compound; space group; system; theory; remark; result
F_O defect in a-In-Ga-Zn-O with a cation ratio of In:Ga:Zn = 3:2:1; -; O site, originally CN = 4 with r(Ga–O) = 1.85, 1.97 Å and r(In–O) = 2.25, 2.63 Å; DD-PBE0; "a learned potential made the glass; not checked against measurements; one site in one model"; Fermi level, counted upwards from the conduction band minimum, at which the ion takes two electrons and parts into a neutral O vacancy and a distant ion (charge +1) 0.22 eV
Ga-Zn-O in the amorphous phase (Ga:Zn at. ratio 1:1); -; "Ga atom (bonded to 3 O; to 4 O without the defect; 1.54 Å from the defect) at an O vacancy with one H 3.9 Å away (charge -1; as H on metal; the missing O was bonded to 3 Ga; the metals nearest to the vacant site are Ga at 1.3 Å, Ga at 1.5 Å, Zn at 1.8 Å, Zn at 3.2 Å and Zn at 3.3 Å)"; r²SCAN; "such values missed their lab check; a learned potential made the glass; metals trap two of the electrons"; "quadrupole coupling C_Q of ⁷¹Ga 10.2 MHz; field-gradient asymmetry η 0.38"
CH3CH2OH* → CH3CHOH* + H* on EtCp-precovered Rh(111) (1.9 EtCp/nm²); -; 1.57 nm² surface supercell; harmonic transition-state theory on r2SCAN+rVV10//rev-vdW-DF2; "the same calculation in rev-vdW-DF2 missed its lab check on clean surfaces' barriers; the slab's lower magnetic state isn't used"; "log10 of the forward rate constant in s⁻¹ (200 °C) 7.0; log10 of the forward rate constant in s⁻¹ (300 °C) 7.9; log10 of the forward rate constant in s⁻¹ (400 °C) 8.6; log10 of the backward rate constant in s⁻¹ (300 °C, per site at unit coverages) 6.5"
the reaction NH3* → NH2* + H* on Ir(211) precovered with 1.6 (MeCp) per nm²; -; 1.82 nm² cell; RPBE//rev-vdW-DF2; -; "activation barrier from the adsorbed reactant 0.94 eV; reverse activation barrier from the separately adsorbed products 1.59 eV"
tetragonal (P42/nmc) HfO2 with Y on 3.12% of the cation sites and P on 3.12% of the cation sites; -; stress-free, one quasi-random Hf30YPO64 cell; LDA; not checked against measurements; "shortest edge of the pseudocubic cell 5.011 Å; middle edge of the pseudocubic cell 5.019 Å; longest edge of the pseudocubic cell 5.094 Å"
elementary step HCl* → Cl* + H* on the Si-terminated Mo3Si(110) surface bearing 8.9 pre-adsorbed Cl per nm²; -; 1.35 nm² surface supercell; r2SCAN+rVV10//rev-vdW-DF2; "the same calculation in rev-vdW-DF2 missed its lab check on clean surfaces' barriers; the layer rearranges into a higher form than its reference, and a lower one may exist; the clean surface's value is doubtful"; energy of the transition state less that on the clean surface, both relative to the gas 1.25 eV
bare TiN(100); -; "Ti atom (in Cl3Ti; bonded to 3 Cl, and to N and Ti of the surface) of the adsorbed product of the step TiCl4 → TiCl3* + Cl*, coverage 0.86 per nm²"; PBEsol ΔSCF on r2SCAN+rVV10 geometries; "its lab check passed, but had no case like this; not fully relaxed in its magnetic state; its calibration, in a metal, may not carry over; the product may have lower forms; less sure for a transition metal in a compound"; core-level Ti 2p3/2 binding energy (from the Fermi level, calibrated to one measured line) 454.24 eV
oxidative attack of Br2 on the Cd–Se bond of the Cd(OH)(H2O)2–SeH cluster model of CdSe in water; -; 3 extra explicit H2O, [etchant] = 1 M, multistep oxidation pathway; ωB97M-V/C-PCM//B3LYP-D4; "this method missed its lab check; the vibrations don't confirm a saddle; includes the metal's uptake of water; the metal may hold too few waters"; Gibbs energy of the fifth transition state relative to the separated reactants (Cd-Se breaks, 25 °C) -107.6 kJ/mol
Al7ScN8; Cm; point defect Re_Al, atomically ordered alloy, substitution at the 2a Wyckoff site, 4 neighbouring N atoms, average site–N distance 1.91 Å; HSE; a charge may not be stable; lowest stable charge -3 e
CH3CH(CH3)NCCH3* → CH3C(CH3)NCCH3* + H* on θ-CuAl2(101) (Al/Cu-terminated); -; -; rev-vdW-DF2; this method missed its lab check; activation barrier from the adsorbed reactant 1.37 eV
As2Se3; C2/m; point defect Ag_As, 4i site, CN = 6 (Se), mean d = 2.68 Å; DD-RSH-CAM; -; "distance from the Ag atom to its nearest neighbour, Se (charge -4) 2.63 Å; displacement of the Ag atom from the lattice site (charge -4) 0.54 Å"
polar orthorhombic (Pca21) Hf0.5Zr0.5O2 with Ca on 6.25% of the cation sites and compensating vacancies on 3.12% of the O sites; -; clamped to the polar phase's (111) plane at +2% biaxial strain, in its own lowest orientation, one quasi-random Hf15Zr15Ca2O62 cell; HSE06 on r2SCAN+rVV10 geometries; not checked against measurements; calculated band gap (counting any defect levels) 5.1 eV
oxidative attack of H2O2 on the In–P bond of the In(OH)2(H2O)–PH2 cluster model of InP in water; -; multi-step oxidation in 1 M etchant, no added explicit water molecules; B3LYP-D4/C-PCM; "this method missed its lab check; B3LYP-D4 and ωB97M-V disagree, so the saddle may be misplaced; the metal has fewer neighbors than in many solids, so may react far more easily than its film; the metal may hold too few waters; ωB97M-V's barriers on metals are below measured ones"; Gibbs energy rise at 25 °C (between the two points that set ωB97M-V's barrier) 99.5 kJ/mol
surface reaction Hf(NH3)Cl4_ads → Hf(NH3)Cl3_ads + Cl_ads on HfN(100), Hf/N termination; -; -; r2SCAN+rVV10//rev-vdW-DF2; this method puts whole depositions too far uphill; reaction energy (each species adsorbed separately) 0.69 eV
β-Ga2O3; C2/m; Fe on Ga's site next to Si on Ga's site, charge +1, spin 5/2, on the Ga site with 4 O at a mean 1.84 Å and the Ga site with 6 O at a mean 2.00 Å, about Cs symmetry, nucleus: O with 3 Ga at 1.87 to 2.09 Å and 1 Fe at 2.12 Å, 2.12 Å from the atom with the most spin, mean of 2 alike; HSE; -; "isotropic ¹⁷O hyperfine coupling a -9.46 MHz; axial ¹⁷O hyperfine coupling b (A∥ = a + 2b) -2.53 MHz; quadrupole coupling eQVzz/h of ¹⁷O -2.54 MHz; field-gradient asymmetry η 0.53; net spin on the atom (in its Voronoi cell) 0.072 electrons; net s spin on the atom (in its PAW sphere) 0.006 electrons"
unpassivated GaN(10-10) surface; -; etch step CF3I(g) → CF3 (on 1 Ga) + I (on 1 Ga), where the CF3 is held only through its F, with no bond from its C to the surface (CF3I breaking its C-I bond), 0.99 nm² supercell; rev-vdW-DF2//r2SCAN+rVV10; not checked against measurements; adsorption energy before reaction (negative if bound) -0.94 eV